Computed values

AlN, layered hexagonal, buckling suppressed by constraint, cation-site dopants Ca (4.17%) and Ti (4.17%), zero pressure, one Al₄₄Ca₂Ti₂N₄₈ SQS
functional: r²SCAN+rVV10
remark: not checked against measurements
total energy difference with respect to the wurtzite phase: 195.1 meV per formula unit

C49 ZrSi₂, (110)-oriented single crystal, current direction [001], completely diffuse boundary scattering at the surfaces
functional: r²SCAN + a Boltzmann size-effect model
remark: not checked against measurements; its bulk resistivity comes from a calculation that missed its lab check
ρ_film (5 nm, 295 K): 31.5 μΩ·cm
ρ_film (10 nm, 295 K): 22.4 μΩ·cm
ρ_film (20 nm, 295 K): 17.3 μΩ·cm

bare Si(100) p(2×2) surface with tilted dimers, C atom (in C2H5S; bonded to 3 H and C) of reacted EtSH (split into C2H5S (on Si) and H (on Si)), coverage 0.85 × 10¹⁴ cm⁻²
functional: HSE06 ΔSCF on r²SCAN+rVV10 geometries
remark: its lab check passed, but had no case like this; other products may be lower
carbon 1s ionisation energy referred to the adsorbate-free surface's vacuum level after calibration against a single measured line: 290.05 eV

tetragonal polymorph of HfO₂ (P42/nmc) with tin replacing 37.5% of the host cations, zero pressure, one Hf₂₀Sn₁₂O₆₄ SQS
functional: LDA
remark: not checked against measurements; the tetragonal cell is distorted, and is tetragonal only on average
short lattice constant of the pseudocubic cell: 5.003 Å
bpc (apc ≤ bpc ≤ cpc): 5.046 Å
max(apc, bpc, cpc): 5.219 Å

wurtzite Al0.75Sc0.25N with Mg on 2.08% of the cation sites and O on 2.08% of the anion sites, stress-free, one quasi-random Al35Sc12MgN47O cell, uniform polarization reversal through the layered hexagonal structure
functional: r²SCAN+rVV10
remark: this method missed its lab check; real films switch at far lower fields
intrinsic coercive field for forward switching, from the steepest slope of the energy path: 17.0 MV/cm
homogeneous-switching coercive field from the path's steepest slope, backward: 16.6 MV/cm

short-circuited metal-ferroelectric-metal stack of orthorhombic Pca2_1 Hf₀.₅Zr₀.₅O₂(001) with SrO-terminated SrVO₃(001) on both sides, 8 cation planes thick, ordered alloy, cubic perovskite SrVO3 strained to fit the film, abrupt single-domain model, polarization counted from cubic fluorite
functional: PBEsol on r²SCAN+rVV10 geometries
remark: the same calculation in r2SCAN+rVV10 missed its lab check; the electrode is strained by up to 6.8%; sensitive to spin; includes any change in the interface's bonding
ΔφBn on switching P from pointing toward the electrode to pointing away from it: -0.35 eV

bare monoclinic HfO2(-111), band of the symmetric C-H stretch of CH3 bonded to N (one mode per cell) at the reacting site after the step SiMe3(NMe2) → SiMe3* + NMe2*, 1.3 nm² cell
functional: r²SCAN+rVV10
remark: the product may have lower forms
mean bond length ⟨r⟩ of the stretching bonds: 1.101 Å
bond-projected interatomic force constant in Cartesian coordinates: 27.5 eV/Å²

amorphous WO3 with 4.1 OH per nm² (a model of tungsten's native oxide), reaction O-[C4H13NSi]* + MoO2Cl2 → O-MoOCl2(O[C4H13NSi])* at a full inhibitor layer of bis(dimethylamino)dimethylsilane (bound by SiMe2(NMe2)2 + 2 H* → SiC4H13N* + C2H7N; 2.0 per nm²), less one molecule per cell,, 1.46 nm² cell, gas at 10 Pa
functional: transition-state theory on optB88-vdW//r²SCAN+rVV10
remark: not checked against measurements; one patch of a glass that a learned potential made; the product can fall back, so it assumes a further step that takes 1 s; with estimated vibrations
log10 of the site-normalized net reaction rate in s⁻¹ at 250 °C, with competing channels neglected: -11.7
log10 of the site-normalized net reaction rate in s⁻¹ at 400 °C, with competing channels neglected: -12.2
log10 of the site-normalized net reaction rate in s⁻¹ at 550 °C, with competing channels neglected: -12.5